formula & case & theory & remark & result \\
\hline
H-passivated Ge(111) (one H per top Ge atom) in which 2.4 H/nm² have been swapped for Br & 1.25 nm² cell & r2SCAN+rVV10 & - & mean Bader charge before the modification (surface Ge bonded to 1 Br of the added atoms) 0.31 e; mean Bader charge after the modification (surface Ge bonded to 1 Br of the added atoms) 0.37 e; mean length of the intact back bonds to Ge before the modification (surface Ge bonded to 1 Br of the added atoms) 2.438 Å; mean length of the intact back bonds to Ge after the modification (surface Ge bonded to 1 Br of the added atoms) 2.441 Å \\
GaN(0001) with 0.75 ML F (relative to top-layer Ga) and 1.9 HF nm⁻² adsorbed & 1.05 nm² cell & r2SCAN+rVV10 & a rebuilt layer, which a real surface needn't reach; the polar slab has an unscreened field & mean Bader charge before the modification (surface Ga bonded to 1 F of the added atoms) 1.77 e; mean Bader charge after the modification (surface Ga bonded to 1 F of the added atoms) 1.87 e; mean length of the intact back bonds to F, N before the modification (surface Ga bonded to 1 F of the added atoms) 1.966 Å; mean length of the intact back bonds to F, N after the modification (surface Ga bonded to 1 F of the added atoms) 1.994 Å \\
initially clean Ir(100) after adsorption of 0.9 S atoms per nm² & 1.18 nm² cell & r2SCAN+rVV10 & - & mean Bader charge before the modification (surface Ir bonded to 1 S of the added atoms) -0.06 e; mean Bader charge after the modification (surface Ir bonded to 1 S of the added atoms) 0.03 e; mean length of the intact back bonds to Ir before the modification (surface Ir bonded to 1 S of the added atoms) 2.673 Å; mean length of the intact back bonds to Ir after the modification (surface Ir bonded to 1 S of the added atoms) 2.697 Å \\
4H-SiC(000$\bar{1}$) surface with every top C atom bearing one H, once 12.2 H/nm² have been adsorbed & 0.98 nm² cell & r2SCAN+rVV10 & a rebuilt layer, which a real surface needn't reach; on the hexagonally stacked one of this polytype's two terraces & mean Bader charge before the modification (lifted surface Si bonded to 3 H of the added atoms) 2.91 e; mean Bader charge after the modification (lifted surface Si bonded to 3 H of the added atoms) 2.80 e; mean length of the intact back bonds to C before the modification (lifted surface Si bonded to 3 H of the added atoms) 1.873 Å; mean length of the intact back bonds to C after the modification (lifted surface Si bonded to 3 H of the added atoms) 1.870 Å \\
HCl-covered GaAs(110) (6.7 HCl/nm², initially bare) & 1.35 nm² cell & r2SCAN+rVV10 & a rebuilt layer, which a real surface needn't reach & mean Bader charge before the modification (surface As bonded to 1 H of the added atoms) -0.76 e; mean Bader charge after the modification (surface As bonded to 1 H of the added atoms) -0.29 e; mean length of the intact back bonds to Ga before the modification (surface As bonded to 1 H of the added atoms) 2.454 Å; mean length of the intact back bonds to Ga after the modification (surface As bonded to 1 H of the added atoms) 2.439 Å \\
fluorinated α-Al$_{2}$O$_{3}$ (0001) surface with 15.3 bridging F/nm², after uptake of 4.4 HF/nm² & 1.37 nm² cell & r2SCAN+rVV10 & a rebuilt layer, which a real surface needn't reach & mean Bader charge before the modification (surface O bonded to 1 H of the added atoms) -1.72 e; mean Bader charge after the modification (surface O bonded to 1 H of the added atoms) -1.52 e; mean length of the intact back bonds to Al before the modification (surface O bonded to 1 H of the added atoms) 1.917 Å; mean length of the intact back bonds to Al after the modification (surface O bonded to 1 H of the added atoms) 1.928 Å \\
restructured amorphous Si$_{3}$N$_{4}$ surface bearing NH$_{2}$ and NH following uptake of 5.2 HF per nm² & 1.16 nm² cell & r2SCAN+rVV10 & a rebuilt layer, which a real surface needn't reach; one patch of a glass that a learned potential made; the starting surface has a lower form & mean Bader charge before the modification (surface N bonded to 1 H of the added atoms) -1.97 e; mean Bader charge after the modification (surface N bonded to 1 H of the added atoms) -1.57 e \\
tetragonal SrTiO$_{3}$(001) (TiO$_{2}$ termination), clean at the outset, carrying 14.9 adsorbed HF per nm² & 1.21 nm² cell & r2SCAN+rVV10 & a rebuilt layer, which a real surface needn't reach & mean Bader charge before the modification (lifted surface Sr bonded to 5 F of the added atoms) 1.62 e; mean Bader charge after the modification (lifted surface Sr bonded to 5 F of the added atoms) 1.74 e; mean length of the intact back bonds to O before the modification (lifted surface Sr bonded to 5 F of the added atoms) 2.686 Å; mean length of the intact back bonds to O after the modification (lifted surface Sr bonded to 5 F of the added atoms) 2.794 Å \\
S/NiSi(010) (coverage 3.5 atoms nm⁻², clean starting surface, Pnma cell with b shortest) & 1.13 nm² cell & r2SCAN+rVV10 & a rebuilt layer, which a real surface needn't reach; the starting surface has a lower form & mean Bader charge before the modification (surface Si bonded to 1 S of the added atoms) 0.29 e; mean Bader charge after the modification (surface Si bonded to 1 S of the added atoms) 0.88 e; mean length of the intact back bonds to Ni, Si before the modification (surface Si bonded to 1 S of the added atoms) 2.365 Å; mean length of the intact back bonds to Ni, Si after the modification (surface Si bonded to 1 S of the added atoms) 2.343 Å \\